hexagonal cesium nickel trichloride [P6_3/mmc] by r2SCAN+rVV10 -> net moment 0.40 μB/atom
tetragonal CoNi4Al5 [P4/m] by PBE -> net moment 0.03 μB/atom
rock-salt nickel monoxide by LDA+U (remark: not the ground state) -> net moment 1.00 μB/atom
B2 iron monoaluminide(110), 8.0 Å film by LDA -> net moment 0.61 μB/atom